Calculated properties

HISS predicts that interstitial H near the interface of Al2O3 on cation-terminated In0.5Ga0.5As(001) (4.4 Å into the amorphous Al2O3 from interface 1, the upper cation-terminated (001) face of In0.5Ga0.5As against Al2O3, bonded to 1 O at charge +1, bonded to 1 Al at charge -1) (remark: one site in one model; one charge is only metastable; the same calculation in HSE06 missed its lab check) has a transition level above valence band of In0.5Ga0.5As (0/-1) of -0.56 eV.